First-principles data

## cobalt monoboride (No. 62), dilute Cu solute
DFT (r2SCAN) results
remark: it replaces Co
enthalpy of solution at saturation: 0.60 eV
solute misfit volume: 1.9 Å³ per solute atom

## BaAg₂Sn₂ (No. 139), dilute As solute
DFT (r2SCAN) results
remark: it replaces Sn
enthalpy of solution at saturation: 0.32 eV
solute misfit volume: -9.3 Å³ per solute atom

## dicobalt boride (No. 140), dilute As solute
DFT (r2SCAN) results
remark: it replaces B
enthalpy of solution at saturation: 2.32 eV
solute misfit volume: 10.5 Å³ per solute atom

## dimolybdenum carbide (No. 162), dilute Ag solute
DFT (r2SCAN) results
remark: it replaces Mo
enthalpy of solution at saturation: 2.49 eV
solute misfit volume: 3.0 Å³ per solute atom